Calculated properties

Lu8Te in P-62m, r2SCAN structure by HSE06 + Boltzmann transport with a constant mean free path (remark: the same calculation in r2SCAN missed its lab check; a component's sign depends on the scattering that is assumed; so anisotropic that a polycrystal's value can lie far from the mean) → ordinary low-field Hall coefficient RH for B ∥ a at 295 K (negative for electrons) -4.31 ×10⁻¹⁰ m³/C, weak-field ordinary Hall constant at 295 K for a c-axis field (positive if hole-like) 2.95 ×10⁻¹⁰ m³/C, low-field ordinary Hall constant at 295 K, averaged over field directions (positive if hole-like) -1.89 ×10⁻¹⁰ m³/C